rev-vdW-DF2//r²SCAN+rVV10 predicts that the reaction O-H* + Co(EtCp)2 → O-Co(EtCp)* + EtCpH (first ligand exchange) on hydroxylated α-cristobalite SiO2(101) with 4.9 single silanols per nm² (cell cross-section 1.63 nm² parallel to the surface) (remark: r2SCAN+rVV10 missed its lab check on barriers; a spin crossing wasn't calculated; its electronic state is in doubt) has an overall barrier (largest rise from any state to a later one, desorption included) of 2.03 eV.